monoclinic InAl$_{2}$GaBP$_{5}$ (space group Cm) was studied in HSE06 (remark: doubtful: it includes the strain energy of another functional's geometry), where its excess enthalpy over a mechanical mixture of R3m InGa$_{3}$BP$_{5}$ and R3m InAl$_{3}$BP$_{5}$ equals 2.657 meV per atom.